Calculated properties

orthorhombic CN$_7$Ti$_8$ in Cmmm; r²SCAN; longest distance from Ti to its first shell of neighbours: 2.146 Å